Computed values

Calculations on In2Zn2CdO6 (R3m) (+3% equibiaxial strain in (11-20)) with SevenNet-0 (machine-learned potential) yield a ΔE vs. the undeformed cell of 12.27 meV per atom and a half-trace of the in-plane stress tensor (compression negative) of 4.679 GPa.